Q: What does r2SCAN+rVV10 give for Zn-site Sb in monoclinic ZnSr2TeO6 (C2/m) (1-in-4 replacement)?
A: The substitution energy is 3.6 eV.